Calculations on dissociative ionization of gaseous HfCl(NH<sub>2</sub>)<sub>3</sub> by electron impact to give HfCl(NH<sub>2</sub>)<sub>2</sub> + NH<sub>2</sub>⁺ + 2 e⁻ with r²SCAN-D4//ωB97X-D3(BJ) (remark: not checked against measurements) yield a 0 K thermochemical limit for the reaction of 15.50 eV. With rev-vdW-DF2, we obtain for AlCl₃ on bare beta-Mo₂N(001) (coverage 0.69 per nm², intact) (remark: the same calculation in r2SCAN+rVV10 missed its lab check; the surface is metastable, as it has a lower form) an adsorption energy using one-half the total energy of free Al<sub>2</sub>Cl<sub>6</sub> as the zero of -2.34 eV. With r2SCAN, we obtain for a Ru<sub>Al</sub> center in ordered In<sub>0.125</sub>Al<sub>0.875</sub>N (Cm, No. 8) (atomically ordered alloy, substitution at the 4b Wyckoff site, 4 neighbouring N atoms, average site–N distance 1.90 Å) a nearest-neighbour distance d<sub>NN</sub> of Ru (neighbour: N), charge 0 of 2.05 Å, an off-center distance of the Ru dopant, charge state 0 of 0.15 Å, a nearest-neighbour distance d<sub>NN</sub> of Ru (neighbour: N), charge -2 of 2.18 Å and an off-center distance of the Ru dopant, charge state -2 of 0.26 Å. Calculations on Sb on P's site in zinc-blende AlP (F-43m) with G0W0@r²SCAN + r²SCAN relaxation energies (remark: not converged with the cell's size; not checked against measurements) yield a (+/0) CTL above the VBM of 0.20 eV. With r2SCAN, we obtain for a Cu<sub>Zr</sub> center in baddeleyite (zirconium oxide) (q = -3) a Zr Bader charge (one atom, 4.1 Å from the defect center) of 2.63 e. With HSE06 ΔSCF on r²SCAN geometries, we obtain for an O atom (neighbours In at 2.07 Å (which has 5 O), In at 2.16 Å (6 O), In at 2.19 Å (5 O), In at 2.24 Å (5 O); 2.63 Å from the defect) at interstitial H (charge -1; as H on metal; nearest metals In at 1.9 Å, In at 1.9 Å, In at 3.1 Å, Zn at 3.1 Å and Zn at 3.2 Å) in amorphous oxide of In and Zn in the atomic ratio 1:2 (remark: not checked against measurements; a learned potential made the glass; usually not the lowest form at this charge; without the cell's charged background, about 0.2 eV higher per unit of positive charge) a ΔBE(O 1s) relative to the O mean in the defect-free film of 0.02 eV. With HSE06, we obtain for the V<sub>N</sub>–Ge<sub>Si</sub> center in beta-trisilicon tetranitride (at the N site with 3 Si neighbors (average distance 1.74 Å), spin moment 0 μB in the +1 charge state and 1 μB in the 0 charge state, with the 0 charge state in a metastable structure) (remark: such energies were too low in their lab check) a vertical emission energy for recombination of a conduction band electron with the defect in charge state +1 of 1.48 eV, a vertical absorption energy for exciting an electron from the defect at charge 0 to the conduction band of 3.15 eV, a vertical photoluminescence energy for hole capture at charge 0 of 2.62 eV and a vertical photoionization energy for hole emission from charge state +1 of 4.29 eV. Calculations on the gas-phase dissociation Ir(MeCp)(C4H6) → Ir(MeCp) + 1,3-C4H6 (ligand: butadiene) with PBE0-D3(BJ)//ωB97X-D3(BJ) (remark: not checked against measurements) yield a BDE at 0 K of 4.84 eV. Calculations on the reaction Hf(acac)3* + Hacac(g) → Hf(acac)4* + H* (on O) at a top Hf atom (originally bonded to 5 O) on amorphous HfO<sub>2</sub> at zero adsorbate coverage (1.19 nm² supercell) with ωB97M-V//r²SCAN+rVV10 (remark: not checked against measurements; a state may be metastable; crowded by its periodic images; one patch of a glass that a learned potential made) yield a ΔE of ligand uptake of -0.94 eV. Calculations on an O atom (bonded to 1 In, 1 Ga and 2 Zn; 3.81 Å from the defect) at interstitial H (charge -1; as H on metal; nearest metals Ga at 1.7 Å, Zn at 1.8 Å, Zn at 2.7 Å, Ga at 3.0 Å and Ga at 3.1 Å) in In-Ga-Zn oxide (amorphous, 2:2:1 metal atomic ratio) with HSE06 on r²SCAN geometries (remark: such values missed their lab check; a learned potential made the glass; usually not the lowest form at this charge) yield a nuclear quadrupole coupling constant C_Q of ¹⁷O of 4.74 MHz. With HSE06 on r²SCAN geometries, we obtain for a Zn atom (bonded to 4 O at 1.93 to 2.01 Å) (the lower in coupling of 2 such) in amorphous In-Zn oxide (In:Zn = 1:1) (defect-free, quenched sample 2) (remark: such values missed their lab check; a learned potential made the glass) a ⁶⁷Zn quadrupole coupling constant (C_Q) of 13.0 MHz. Calculations on the reaction SiCl3* + H* → SiCl2* + HCl(g) (elimination from an adsorbed fragment; the group's Cl leaves with the other site's H) at neighbouring atoms of two dimers in one row (Si-SiCl3 and Si-H) on otherwise H-passivated Si(001)-2×1 surface (2.36 nm² supercell) with HSE06-D3(BJ)//r²SCAN+rVV10 (remark: not checked against measurements; a lower path may exist) yield a ΔE‡ of 3.30 eV. With optB88-vdW//rev-vdW-DF2, we obtain for NH<sub>3</sub> on Si-terminated RhSi(011) (MnP prototype, axes b < a < c) (remark: the same calculation in rev-vdW-DF2 missed its lab check) a ΔE<sub>ads</sub> (negative for stable adsorption) of -1.14 eV. Calculations on an O atom (bonded to 1 In, 1 Ga and 1 Zn; 3.20 Å from the defect) at interstitial H (charge +1; as a hydroxyl; nearest metals Ga at 2.4 Å, Zn at 2.5 Å, Zn at 2.7 Å, Zn at 2.7 Å and Zn at 3.2 Å) in low-density non-crystalline InGaZnO<sub>4</sub> (mass density 4.75 g/cm³) with r2SCAN (remark: such values missed their lab check; a learned potential made the glass) yield a nuclear quadrupole coupling constant C_Q of ¹⁷O of 5.27 MHz and an EFG tensor asymmetry of 0.47. Calculations on an Al<sub>i</sub> center in Mo<sub>3</sub>Al (Pm-3n, No. 223) with r²SCAN + dilute-defect thermodynamics (remark: not checked against measurements; a host atom left its site as it relaxed; may not be converged with the cell's size) yield an effective defect formation energy in the stoichiometric compound at low temperature of 7.28 eV. Calculations on the gas-phase dissociative electron attachment e⁻ + SnH2Et → SnH2⁻ + C2H5 with B2GP-PLYP-D3(BJ)//ωB97X-D3(BJ) (remark: not checked against measurements) yield a 0 K thermochemical limit for the reaction of 0.41 eV.